First-principles data

Compound  Symmetry  System  Method  Remark  Result
amorphous InGaZnO4  -  O atom (neighbours Ga at 1.82 Å (which has 3 O), Ga at 1.83 Å (4 O), In at 2.17 Å (6 O); 2.75 Å from the defect) at an O vacancy (charge +1; the missing O was bonded to 1 Ga and 3 Zn; nearest metals Ga at 1.6 Å, Zn at 2.0 Å, Zn at 2.7 Å, Zn at 2.8 Å and Ga at 3.6 Å)  DFT (r2SCAN)  a learned potential made the glass; this form is never the stable one in HSE06  s-like net spin within the atom's PAW radius 0.003 electrons; on-site p spin magnetisation within the PAW radius 0.055 electrons
clean NiSi(010) (Pnma setting, b the shortest axis)  -  surface Ni atom (bonded to 4 Si, and to Si of the adsorbate; level with the adsorbate-free surface's top heavy atom) beside reacted SiF2 (split into FSi (on Ni and Si) and F (on Si)), θ = 0.89 nm⁻²  r2SCAN ΔSCF on r2SCAN+rVV10 geometries  its lab check passed, but had no case like this; the thin slab distorts; the surface is metastable, as it has a lower form; other products may be lower  Ni 2p3/2 BE shift from the substrate signal -0.38 eV; Ni 2p3/2 initial-state shift vs. the substrate line -0.50 eV; final-state contribution to the Ni 2p3/2 core-level shift relative to the substrate peak 0.12 eV
monoclinic HfO2  P21/c  interstitial C, net spin 0 μB at charge +4 and 1 μB at charge +3, in a metastable form at charge +3  DFT (r2SCAN)  one charge is never the lowest (negative U); the host also self-traps holes; such values missed their lab check  0 K emission peak width (FWHM) for capture of a VBM hole by the +3 charge state 0.52 eV
Al(CH3)2F* → Al(CH3)2* + F* on the Al-terminated RuAl(100) surface  -  -  harmonic transition-state theory on RPBE//rev-vdW-DF2  -  log10 of the rate constant of the forward reaction in s⁻¹ at 200 °C 4.0; log10 of the rate constant of the forward reaction in s⁻¹ at 300 °C 5.6; log10 of the rate constant of the forward reaction in s⁻¹ at 400 °C 6.8; lg(k_rev/s⁻¹) at 300 °C, site-normalised, unit coverages 10.0; log10 of the reactive sticking coefficient at 300 °C -3.9
freestanding AlN thin film with (10-10) orientation and 6 cation layers derived from the wurtzite structure (P63mc)  -  2×1 lateral supercell (A = 31 Å²), top and bottom surfaces each carrying 2 HCl  one-shot HSE06 on r2SCAN+rVV10 orbitals and geometries  this method missed its lab check; sensitive to the arrangement of H; the k-mesh can miss a band edge  depth of the bulk valence band maximum below the average of the two surface vacuum levels 8.98 eV
interstitial H in amorphous In-Ga-Zn oxide (In:Ga:Zn = 5:1:3)  -  168-atom sample no. 5  HISS  a learned potential made the glass; not checked against measurements  (+1/-1) transition level below the conduction band minimum (most stable site for each charge state, hydride only for charge -1) -0.98 eV; E_C − ε(+1/-1) with each charge state at its lowest-energy site -0.71 eV
gas-phase reaction WBr3 → WBr2 + Br  -  -  a collision-limit estimate on ωB97M(2)//PBE0-D3(BJ)  not checked against measurements; a ground state's spin is unsure  upper bound on log10(k∞/s⁻¹) at 200 °C -23.6; upper bound on log10(k∞/s⁻¹) at 300 °C -16.5; upper bound on log10(k∞/s⁻¹) at 400 °C -11.5
clean (110) surface of tungsten  -  reaction HfCp(NMe2)3 → C11H22HfN3* + H* (by C-H scission; HfCp(NMe2)3 = (cyclopentadienyl)tris(dimethylamido)hafnium) at a full inhibitor layer of HCOOH (bound by HCOOH → CHO2* + ½ H2; 7.4 per nm²), 1.48 nm² surface unit cell, gas-phase pressure of 10 Pa  transition-state theory on rev-vdW-DF2//r2SCAN+rVV10  not checked against measurements; assumes that the H is carried off; the inhibitors move aside, over an unknown barrier; with estimated vibrations  log10 of net reaction events per site per second at 150 °C, disregarding competing reactions -12.6; log10 of net reaction events per site per second at 250 °C, disregarding competing reactions -11.6; log10 of net reaction events per site per second at 350 °C, disregarding competing reactions -10.8
gaseous Mo(NtBu)2(NMe2)  -  name: bis(tert-butylimido)(dimethylamido)molybdenum  ωB97M-V without VV10//ωB97X-D3(BJ)  not checked against measurements  mean static electronic polarizability ⟨α⟩ 30.6 Å^3
HCl adsorbed on the clean GaP(110) surface  -  coverage 0.80 per nm², reacted: split into Cl (on Ga) and H (on P), 1 Cl-H bond opened  HSE06-D3//r2SCAN+rVV10  the same calculation in r2SCAN+rVV10 missed its lab check; other products may be lower  ΔE_ads, reactive, from the gas phase (exothermic < 0) -1.42 eV
amorphous oxide with a metal composition of In:Ga:Zn = 2:3:1  -  O atom (bonded to 1 In, 1 Ga and 1 Zn; 3.52 Å from the defect) at an O vacancy holding one H (charge +1; as H on metal; the missing O was bonded to 2 In, 1 Ga and 1 Zn; nearest metals Ga at 1.8 Å, In at 2.1 Å, Zn at 2.5 Å, In at 2.5 Å and In at 3.6 Å)  DFT (r2SCAN)  not checked against measurements; a learned potential made the glass; without the cell's charged background, about 0.2 eV higher per unit of positive charge; with the core hole its sign may differ  initial-state contribution to the O 1s binding energy shift from the average over O atoms in the defect-free film 0.25 eV; initial-state O 1s core-level binding energy shift relative to the same atom in the defect-free structure 0.09 eV
gas-phase dissociative electron attachment e⁻ + AlBr3(py) → AlBr2(py)⁻ (as loosely held pieces) + Br  -  py: pyridine  B2GP-PLYP-D3(BJ)//ωB97X-D3(BJ)  not checked against measurements; a ground state's spin is unsure  thermochemical onset at 0 K 3.12 eV